Computed values

trigonal Al1 O3 Si1 (P-31m, trigonal)
functional: DFT (r2SCAN)
highest phonon frequency: 997 cm-1
highest longitudinal phonon frequency at gamma: 997 cm-1
mean phonon frequency: 520 cm-1
Debye temperature of the mean phonon frequency: 998 K
widest phonon gap: 67 cm-1
zero point energy: 96.8 meV/atom

hexagonal ordered TiSb0.5P0.5 (P63/mmc, hexagonal)
functional: PBEsol+SOC
resistivity rise at 300 K: 0.40 % per K
resistivity at 77 K: 2.9 μΩ cm
current weighted mean free path at 300 K: 12 nm
Drude lifetime at 300 K: 34 fs
electronic thermal conductivity by Wiedemann Franz at 300 K: 23 W/(m K)
plasma energy: 2.1 eV

rhombohedral Bi6 Ge1 Se10 (R-3m, rhombohedral)
functional: r2SCAN and r2SCAN+rVV10
remark: has imaginary modes
electronic permittivity: 17.0
refractive index: 4.12
birefringence: 0.905
reflectance below the gap: 0.371
electronic polarisability: 96.4 Å³ per formula unit
highest polar longitudinal frequency: 185 cm-1

orthorhombic Cl3 Cs1 Cu2 (Cmcm, orthorhombic), negative charge carriers (e⁻)
functional: HSE06+SOC
Seebeck coefficient at 300 K (doping 1e+18 per cm³): -375 μV/K
Seebeck coefficient at 300 K (doping 1e+19 per cm³): -187 μV/K
Seebeck coefficient at 300 K (doping 1e+20 per cm³): -55 μV/K

orthorhombic As1 Au1 Se1 (Pca21, orthorhombic)
functional: r2SCAN+rVV10 and r2SCAN
remark: signs depend on the cell's orientation
piezoelectric stress coefficient (e15): 0.01 C/m²
piezoelectric stress coefficient (e24): 0.18 C/m²
piezoelectric stress coefficient (e31): -0.10 C/m²
piezoelectric stress coefficient (e32): 0.10 C/m²
piezoelectric stress coefficient (e33): 0.22 C/m²

trigonal Co1 La1 O6 Se1 (P312, trigonal)
functional: r2SCAN+U
rms displacement at 298 K (O, c): 0.085 Å
rms displacement at 298 K (O, perpendicular to c): 0.079 Å

monoclinic Cu1 H2 O6 Se2 (P21/c, monoclinic)
functional: r2SCAN+rVV10
vibrational free energy (50 K): 109 meV/atom
vibrational free energy (100 K): 107 meV/atom
vibrational free energy (200 K): 97 meV/atom
vibrational free energy (298 K): 81 meV/atom
vibrational free energy (600 K): 0.0 meV/atom
vibrational free energy (1000 K): -158 meV/atom

tetragonal Au2 F8 Hg1 (P4/mcc, tetragonal)
functional: DFT (r2SCAN)
highest phonon frequency: 632 cm-1
mean phonon frequency: 258 cm-1
Debye temperature of the mean phonon frequency: 494 K
widest phonon gap: 229 cm-1
zero point energy: 47.9 meV/atom
isochoric specific heat at 298 K: 0.311 J/(g K)

Mg2TiSnO6 (R3), at 600 K
functional: DFT (r2SCAN)
frequency below which heat is carried (50%): 81 cm-1
frequency below which heat is carried (90%): 217 cm-1

monoclinic Cr1 Mn2 S1 Se3 (Cm, monoclinic)
functional: DFT (r2SCAN)
percent change of axes for 1 percent of volume (a): 0.36
percent change of axes for 1 percent of volume (b): 0.30
percent change of axes for 1 percent of volume (c): 0.26

monoclinic Ba1 Cr1 O4 (P21/c, monoclinic)
functional: DFT (r2SCAN)
static dielectric constant: 8.9

monoclinic Cd1 Cu2 S2 Se2 Si1 (C2, monoclinic)
functional: DFT (r2SCAN)
nearest neighbours (Si–S): 2.16 Å
nearest neighbours (Cu–S): 2.28 Å
nearest neighbours (Si–Se): 2.29 Å
nearest neighbours (Cd–S): 2.56 Å